RbAgO (I4/mmm) was studied in DFT-HSE06, where its calculated energy gap equals 2.85 eV.
Cs2TlGaH4 (Amm2) was studied in DD-r2SCANH with spin-orbit coupling, where its calculated energy gap equals 1.33 eV.
Experiment gives BaB2O4 (R3c) a band gap of 6.2 eV (direct). barium metaborate (C2/c) was studied in DFT-HSE06, where its calculated energy gap equals 6.53 eV.
BaP2N4 (P6_322) (start: r²SCAN) was studied in GW (G0W0 from r2SCAN), where its calculated energy gap equals 4.57 eV.
Al(CO3)(OH) (Cc) was studied in DFT-HSE06, where its calculated energy gap equals 7.32 eV.
Within DFT-HSE06, Tl2AgAsS4 (I-42m) is found to have a calculated energy gap of 1.63 eV.
Within r2SCAN+rVV10, NaMg2PBr2 (P-3m1) is found to have a calculated energy gap of 2.93 eV.
PbSn3O8 (Cmmm) was studied in r2SCAN+rVV10, where its calculated energy gap equals 0.92 eV.
Cr2TiN3 (Immm) was studied in DFT-PBE, where its calculated energy gap equals 0.00 eV.
Within DD-RSH-CAM with spin-orbit coupling, Al3AsP2 (Cmc2_1) is found to have a calculated energy gap of 2.69 eV.
KAuTe2 (Pmmm) was studied in DFT-HSE06, where its calculated energy gap equals 0.00 eV.
Cs2Ni3Se4 (Fmmm) was studied in DFT-HSE06, where its calculated energy gap equals 1.95 eV.
Within DFT-HSE06, CsCH3 (P6_3mc) is found to have a calculated energy gap of 2.98 eV.
TiCl2 (R-3m) was studied in HSE06+D3, where its calculated energy gap equals 2.36 eV.
NaAgS (P4_222) was studied in DFT-HSE06, where its calculated energy gap equals 2.83 eV.
Within PBE+D3, dilithium cuprate (Immm) is found to have a calculated energy gap of 0.51 eV.